Computed values

Q: What does HSE06 hybrid DFT give for V$_{In}$ in bixbyite In$_{2}$O$_{3}$ (Ia-3) (In site surrounded by 6 O atoms averaging 2.19 Å away, m$_{tot}$(q = +1) = 2 μB, m$_{tot}$(q = 0) = 1 μB) (remark: the same atoms are lower as another defect; such energies were too low in their lab check)?
A: The vertical emission energy if radiative (electron capture at charge +1) is 0.67 eV and the vertical photoionization energy (electron release from charge 0) is 2.58 eV.

Task: estimate the r2SCAN meta-GGA result for Mg$_{i}$ in tetragonal ordered Ge$_{0.25}$Si$_{0.75}$ (P-4m2) (alloy with an ordered atomic arrangement) (remark: may be far off, from a poor partition).
Answer: Bader charge of the Mg atom (defect charge +2) 1.64 e

Q: What does HSE06 hybrid DFT give for orthorhombic PdMgCa (Pnma) (relaxed using the r2SCAN functional, b the shortest axis and c the longest)?
A: The product ρλ of resistivity and mean free path (constant mean free path, along a) is 15.7 ×10⁻¹⁶ Ω m², the product ρλ of resistivity and mean free path (constant mean free path, along b) is 14.0 ×10⁻¹⁶ Ω m², the product ρλ of resistivity and mean free path (constant mean free path, along c) is 17.9 ×10⁻¹⁶ Ω m² and the product ρλ of resistivity and mean free path (constant mean free path, from the conductivity's mean over directions) is 15.7 ×10⁻¹⁶ Ω m².

Task: estimate the harmonic transition-state theory on RPBE//rev-vdW-DF2 result for the reaction CH3N(CH3)CHC* → N(CH3)2* + CHC* on Al/Ni-terminated NiAl(110).
Answer: log10 of the forward rate constant in s⁻¹ (200 °C) 3.3, log10 of the forward rate constant in s⁻¹ (300 °C) 5.2, log10 of the forward rate constant in s⁻¹ (400 °C) 6.6 and log10 of the backward rate constant in s⁻¹ (300 °C, per site at unit coverages) 8.8